Simulation summary

HSE predicts that PrEuCuS3 in Pnma (remark: 4f levels left out) has a calculated band gap of 1.17 eV.

HSE gives Cs5Tl9 in P-62m a calculated band gap of 0.00 eV.

r2SCAN+rVV10 predicts that BiGaTe3 in P21/m has a calculated band gap of 0.17 eV.

HSE gives Na3Mn2CrS6 in C2/m a calculated band gap of 0.89 eV.

HSE gives K2AgCdCl5 in Cmc21 a calculated band gap of 3.67 eV.

HSE gives PdTi4S8 in F-43m a calculated band gap of 0.00 eV.

HSE predicts that PaSr₂Rb₃S₆ in C2/m, No. 12 has a calculated band gap of 3.46 eV.

r²SCAN gives Sc3NiPd2Al3 in P-62m a calculated band gap of 0.00 eV.

HSE predicts that Mg4Zn3Sb2O12 in C2/c has a calculated band gap of 3.63 eV.

HSE predicts that PrNaCs₂F₆ in Fm3̄m, No. 225 (remark: 4f levels left out) has a calculated band gap of 8.87 eV.

HSE gives AgSbS₂ (silver antimony sulfide) in Pnma, No. 62 a calculated band gap of 1.96 eV. In experiments on AgSbS2 (phase not stated), the band gap is 1.73 eV.

r²SCAN gives Ca2PaP3 in C2/m a calculated band gap of 1.22 eV.